Computed values

a free-standing (111) film of 5 cation layers cut from polar orthorhombic (Pca21) Hf0.5Zr0.5O2, polar axis c, Hf and Zr in alternate planes, with 1 H2O taken up on each face and 1 × (H⁺ taken off on the positive face and H⁺ added on the negative face) per 45 Å² cell
functional: r2SCAN+rVV10
remark: not checked against measurements
mean bond length of OH bound to 2 cations (at the polarization's positive face): 2.26 Å
mean Bader charge of OH bound to 2 cations (at the polarization's positive face): -0.69 e